crystal	space group	case	method	remark	result
SiSn	Fmmm, No. 69	(001) face, 21.9 Å film, hydrogen-capped	HSE06	doubtful: it includes the strain energy of another functional's geometry	surface energy γ relative to the bulk crystal and gas-phase H2 0.772 J/m²
BiIn3Sb2Te9	P1, No. 1	neutral V_Te center (site 3 of 9), 30-atom cell	r2SCAN+D3(BJ)	-	avg. 1NN radial relaxation around the defect (+ outward, − inward) 0.146 Å; maximum host-atom displacement 0.289 Å
K2ZnPo2	Ibam, No. 72	-	PBEsol	-	calculated largest Eg near the Fermi energy 1.232 eV; calculated E_LUMO − E_HOMO 1.232 eV
CdZn2S3	Cm	In substituting for Cd (site 2 of 2), 1 in 6	r2SCAN+D3(BJ)-ATM	doubtful: the moment doesn't fit the electron count, so bands are partly filled on this k-mesh	total spin magnetic moment of the cell 0.750 μ_B; highest spin moment of any atom 0.178 μ_B
beta-selenium(IV) oxide	-	Fe_Se center (site 1 of 2), 25% Fe	LDA	-	total spin magnetic moment of the cell 4 μ_B; highest spin moment of any atom 2.910 μ_B
delafossite PdCoO2	R-3m, No. 166	-	PBEsol+DMFT	-	largest long-lived d-shell local moment in the paramagnetic state 0.088 μ_B; maximum instantaneous local moment of a d shell 1.030 μ_B
Co3Cu3Te8	R-3m, No. 166	-	PBEsol	-	mean density of states in a window of roughly ±0.4 eV centred on EF 0.538 states/eV per atom
C15 NbCr2	Fd-3m, No. 227	Sn_Cr center, 1 in 16	HISS	-	mean density of states in a window of roughly ±0.4 eV centred on EF 0.510 states/eV per atom
AgPd3Zn2Si4	C2, No. 5	-	r²SCAN	-	density 6.776 g cm⁻³; avg. NN distance rNN 2.461 Å; unit-cell parameter a 9.095 Å; unit-cell parameter b 6.942 Å; lattice constant c 5.513 Å; lattice angle β of the conventional cell 109.3 degrees
NaTiIrSn	F-43m, No. 216	-	PBEsol+DMFT	-	calculated bandgap 0.83 eV
Cr3Pd7	C2/m, No. 12	-	PET-OMat-S (machine-learned potential)	not the ground state	ΔEf -0.06 eV/atom
ThCuAsO	P4/nmm	(100) surface, 7.9 Å film	PBEsol	-	surface energy σ 1.43 J/m²
Ca2RuIrSn4	Amm2, No. 38	Sr_Ca center (next to 3 Ir and 10 Sn), 1 in 8	r²SCAN	-	unit-cell parameter a 7.616 Å; unit-cell parameter b 4.314 Å; lattice constant c 10.98 Å; mean dopant–neighbour distance over the 13 closest atoms 3.399 Å; atomic volume change ΔΩ/Ω0 1.095 %
LaY2Ni9	C2/m, No. 12	-	r²SCAN	-	unit-cell parameter a 8.619 Å; unit-cell parameter b 4.972 Å; lattice constant c 8.573 Å
KBa2BiO	C2/m, No. 12	-	HSE06	-	calculated bandgap 0.70 eV
HfPdSi	Pnma, No. 62	As_Si center, 1 in 8	r²SCAN	-	ΔE_sub 0.13 eV
SnGe3	R3m, No. 160	P_Ge center (next to 4 Ge), 16.7% P	r²SCAN	-	unit-cell parameter a 4.229 Å; lattice constant c 19.82 Å; mean dopant–neighbour distance over the 4 closest atoms 2.454 Å; atomic volume change ΔΩ/Ω0 -1.005 %
CsLaTe2	R-3m, No. 166	-	r2SCAN+D3(BJ)-ATM	-	V/N 43.2 A^3/atom
NbWIr6	P-6m2, No. 187	Mn_W center, 1 in 6	r²SCAN	-	unit-cell parameter a 5.523 Å; lattice constant c 4.424 Å; mean dopant–neighbour distance over the 12 closest atoms 2.768 Å; atomic volume change ΔΩ/Ω0 -0.099 %
CuGa2Te4	I-42m, No. 121	neutral V_Cu center, 35-atom cell, from the pure elements	HSE06	doubtful: it includes the strain energy of another functional's geometry	ΔEf 0.21 eV
Mg2Ga2AlVS6Se2	Cm, No. 8	-	PBEsol	-	net spin moment 0.14 μ_B/atom
Ti6PtSn2	P-62m, No. 189	Pb_Sn center, 1 in 6	SCAN	-	mean density of states in a window of roughly ±0.4 eV centred on EF 1.008 states/eV per atom
RuInI6	C2, No. 5	2D form, 2 layers	MACE-MPA-0+D3(BJ) (machine-learned potential)	-	cleavage energy Ecl 0.30 J/m²
Fr2MoCl6	Fm-3m, No. 225	neutral V_Fr center, 36-atom cell	MS0	-	spin polarization near the Fermi level 100 %; total spin magnetic moment of the cell 6.997 μ_B; highest spin moment of any atom 1.488 μ_B